Calculated properties

## NaGaIn$_2$Cl$_6$ (No. 148)
DFT-PBEsol results
volume per atom: 25.4 Å3/atom

## Ba2RhVO6 (Fm-3m)
DFT-PBEsol results
volume per atom: 12.1 Å3/atom